lanthanum manganese antimonide LaMnSb2 (#129) / DFT-HSE06 / theoretical electronic band gap: 0.00 eV
Ce-Co-Zn compound Ce3Co2Zn2 (#12), pressure: 3 GPa / DFT-PBEsol / theoretical electronic band gap: 0.00 eV